{"compound": "tetragonal LaCuIrGe2", "space_group": "I-4m2, tetragonal", "system": "(100) slab, 6.3 Å thick film", "method": "DFT (LDA)", "density of states within about 0.2 eV of the Fermi level [states/eV per atom]": 0.524}
{"compound": "orthorhombic CuSbSe", "space_group": "Pmn21, orthorhombic", "system": "(100) slab, 5.7 Å thick film", "method": "DFT (r2SCAN)", "density of states within about 0.2 eV of the Fermi level [states/eV per atom]": 0.206}
{"compound": "orthorhombic Ti3Ru", "space_group": "Immm, orthorhombic", "system": "(010) slab, 4.4 Å thick film", "method": "DFT (LDA)", "density of states within about 0.2 eV of the Fermi level [states/eV per atom]": 1.466}
{"compound": "rhombohedral Rh3Al4", "space_group": "R-3m, rhombohedral", "system": "(10-11) slab, 10.7 Å thick film", "method": "hybrid DFT (HSE06)", "density of states within about 0.2 eV of the Fermi level [states/eV per atom]": 0.369}
{"compound": "orthorhombic Mo2Si3Ge", "space_group": "Amm2, orthorhombic", "system": "(010) slab, 6.8 Å thick film", "method": "DFT-PBEsol", "density of states within about 0.2 eV of the Fermi level [states/eV per atom]": 0.700}
{"compound": "CrB-type ScGa", "system": "(100) slab, 7.9 Å thick film", "method": "HISS", "density of states within about 0.2 eV of the Fermi level [states/eV per atom]": 0.719}
{"compound": "orthorhombic Pt3Ag7", "space_group": "Pmm2, orthorhombic", "system": "(110) slab, 6.9 Å thick film", "method": "DFT-PBEsol", "density of states within about 0.2 eV of the Fermi level [states/eV per atom]": 0.634}
{"compound": "monoclinic Ag8In3", "space_group": "C2/m, monoclinic", "system": "(100) slab, 4.5 Å thick film", "method": "hybrid DFT (HSE06)", "density of states within about 0.2 eV of the Fermi level [states/eV per atom]": 0.311}
{"compound": "PtPdSe4", "space_group": "C2/m", "method": "r2SCAN+D3(BJ)", "density of states within about 0.2 eV of the Fermi level [states/eV per atom]": 0.298}
{"compound": "tetragonal PdPtGe", "space_group": "I-4m2, tetragonal", "system": "(100) slab, 4.0 Å thick film", "method": "DFT (r2SCAN)", "remark": "doubtful", "density of states within about 0.2 eV of the Fermi level [states/eV per atom]": 0.458}
{"compound": "monoclinic Sr2ZnGeN", "space_group": "P21/m, monoclinic", "system": "(010) slab, 9.4 Å thick film", "method": "hybrid DFT (HSE06)", "density of states within about 0.2 eV of the Fermi level [states/eV per atom]": 0.518}
{"compound": "Pt4NiCu5", "system": "(100) film, about 13 Å thick (on the ordered crystal's own axes), with Ru for the outermost Cu", "method": "hybrid DFT (HSE06)", "density of states within about 0.2 eV of the Fermi level [states/eV per atom]": 0.323, "spin polarisation near the Fermi level [%]": -23.52, "largest spin moment on one atom [μB]": 2.564}
{"compound": "trigonal YScCu2Ga2", "space_group": "P-3m1, trigonal", "method": "DFT (r2SCAN)", "density of states within about 0.2 eV of the Fermi level [states/eV per atom]": 0.384}
{"compound": "Pd4Ni2Ge2Si", "space_group": "Amm2", "system": "(010) surface, 21.7 Å film", "method": "HISS", "density of states within about 0.2 eV of the Fermi level [states/eV per atom]": 0.184}
{"compound": "tetragonal IrPt8", "space_group": "I4/mmm, tetragonal", "system": "(100) slab, 8.3 Å thick film", "method": "DFT-PBEsol", "density of states within about 0.2 eV of the Fermi level [states/eV per atom]": 1.939}
{"compound": "monoclinic HfTa2Te6", "space_group": "C2/m, monoclinic", "method": "r2SCAN+D3(BJ)", "density of states within about 0.2 eV of the Fermi level [states/eV per atom]": 0.534}
{"compound": "trigonal Ti2AgCu3", "space_group": "P3m1, trigonal", "system": "(11-20) slab, 5.4 Å thick film", "method": "vdW-DF2", "density of states within about 0.2 eV of the Fermi level [states/eV per atom]": 0.962}
{"compound": "tetragonal TaRhCoZn", "space_group": "I-4m2, tetragonal", "method": "DFT-PBEsol", "density of states within about 0.2 eV of the Fermi level [states/eV per atom]": 0.367, "mean Fermi velocity [10⁵ m/s]": 5.240, "shear modulus (Hill average) [GPa]": 87.36, "Young's modulus (Hill average) [GPa]": 233.1, "elastic constant C11 [GPa]": 294.9, "elastic constant C12 [GPa]": 189.5}
{"compound": "La2SbSe", "space_group": "R-3m", "system": "(11-20) surface, 6.6 Å film", "method": "r2SCAN+SOC", "density of states within about 0.2 eV of the Fermi level [states/eV per atom]": 0.425}
{"compound": "monoclinic Au2Ag7Ga2", "space_group": "C2/m, monoclinic", "system": "(110) slab, 9.3 Å thick film", "method": "DFT-PBEsol", "density of states within about 0.2 eV of the Fermi level [states/eV per atom]": 0.346}
{"compound": "rhombohedral SrCaF2", "space_group": "R-3m, rhombohedral", "method": "r2SCAN+SOC", "density of states within about 0.2 eV of the Fermi level [states/eV per atom]": 0.207, "mean Fermi velocity [10⁵ m/s]": 2.863}
{"compound": "Mn4GeS8", "system": "(001) film, roughly 14 angstroms thick, using the ordered phase's crystallographic axes, outermost sulfur atoms replaced by selenium", "method": "DFT (r2SCAN)", "density of states within about 0.2 eV of the Fermi level [states/eV per atom]": 0.214, "spin polarisation near the Fermi level [%]": 81.39, "largest spin moment on one atom [μB]": 2.963}
{"compound": "tetragonal Ti2TaMn", "space_group": "P4/mmm, tetragonal", "method": "DFT (r2SCAN)", "density of states within about 0.2 eV of the Fermi level [states/eV per atom]": 0.816, "mean Fermi velocity [10⁵ m/s]": 3.608}
{"compound": "Ag3Sn", "space_group": "P63/mmc", "method": "DFT-PBEsol", "density of states within about 0.2 eV of the Fermi level [states/eV per atom]": 0.271}
{"compound": "monoclinic Ba4Sr3Ca2", "space_group": "C2/m, monoclinic", "system": "(010) slab, 13.3 Å thick film", "method": "r2SCAN+SOC", "density of states within about 0.2 eV of the Fermi level [states/eV per atom]": 1.472}
{"compound": "tetragonal Hf3ZrRh2", "space_group": "P4/mmm, tetragonal", "system": "(110) slab, 9.2 Å thick film", "method": "r2SCAN+D3(BJ)+SOC", "density of states within about 0.2 eV of the Fermi level [states/eV per atom]": 0.716}
{"compound": "BaPd2Ga", "space_group": "Pmmn", "system": "(100) surface, 8.7 Å film", "method": "hybrid DFT (HSE06)", "density of states within about 0.2 eV of the Fermi level [states/eV per atom]": 0.317}
{"compound": "HfNbPd", "system": "(100) film, roughly 8 angstroms thick, using the ordered phase's crystallographic axes, outermost palladium atoms replaced by platinum", "method": "DFT (r2SCAN)", "density of states within about 0.2 eV of the Fermi level [states/eV per atom]": 0.779}
{"compound": "cubic TaV2Ru", "space_group": "F-43m, cubic", "system": "(110) slab, 4.3 Å thick film", "method": "DFT (LDA)", "remark": "doubtful", "density of states within about 0.2 eV of the Fermi level [states/eV per atom]": 1.064}
{"compound": "tetragonal La4CoBi2", "space_group": "I4/mmm, tetragonal", "system": "(100) slab, 9.9 Å thick film", "method": "SOGGA", "density of states within about 0.2 eV of the Fermi level [states/eV per atom]": 1.036}
{"compound": "tetragonal Ag2CuAl", "space_group": "P4mm, tetragonal", "system": "(110) slab, 8.5 Å thick film", "method": "hybrid DFT (HSE06)", "remark": "doubtful", "density of states within about 0.2 eV of the Fermi level [states/eV per atom]": 0.307}
{"compound": "CoNiAs", "space_group": "Pnma", "system": "(010) surface, 5.2 Å film", "method": "DFT-PBEsol", "density of states within about 0.2 eV of the Fermi level [states/eV per atom]": 0.771}